Computed values

## amorphous HfO₂ film surface with an areal OH density of 6.7/nm², reaction O-H* + HfCp2Cl2 → O-Hf(C5H5)2Cl* + HCl (HfCp2Cl2 = dichlorobis(cyclopentadienyl)hafnium) at a full inhibitor layer of bis(dimethylamino)dimethylsilane (bound by SiMe2(NMe2)2 + H* → SiC4H12N* + C2H7N; 1.7 per nm²), less one molecule per cell,, 1.19 nm² periodic slab, gas held at 10 Pa
transition-state theory on optB88-vdW//r2SCAN+rVV10 results
remark: not checked against measurements; from a constrained structure, not a true saddle; one patch of a glass that a learned potential made; with estimated vibrations
Arrhenius activation energy for reaction from the adsorbed state (250 °C): 1.41 eV
common logarithm of the forward reaction rate coefficient (per second, from the adsorbed state) at 250 °C: -0.2
lg of the reactive collision probability at the surface at 250 °C: -4.0